{"compound": "ZB indium phosphide", "system": "tin at the indium position adjacent to beryllium at the indium position (Sn_In–Be_In), in the q = 0 charge state", "method": "r²SCAN", "remark": "such values missed their lab check, which had only other elements; one k-point can split like atoms by about 0.3 eV", "initial-state shift in P 2p core-electron binding energy (ΔCEBE) from its perfect-crystal value, for a single atom 1.3 Å from the defect center [eV]": 0.26, "P 2p core-electron binding energy shift ΔCEBE referenced to defect-free bulk (initial-state model, mean of 2 atoms at a distance of 3.0 Å from the defect centre) [eV]": -0.19, "P 2p core-electron binding energy shift ΔCEBE referenced to defect-free bulk (initial-state model, mean of 2 atoms at a distance of 3.3 Å from the defect centre) [eV]": 0.34, "In 3d core-electron binding energy shift ΔCEBE referenced to defect-free bulk (initial-state model, mean of 4 atoms at a distance of 3.5 Å from the defect centre) [eV]": 0.06, "initial-state shift in P 2p core-electron binding energy (ΔCEBE) from its perfect-crystal value, for a single atom 4.1 Å from the defect center [eV]": -0.19, "initial-state shift in P 2p core-electron binding energy (ΔCEBE) from its perfect-crystal value, for a single atom 4.4 Å from the defect center [eV]": 0.42}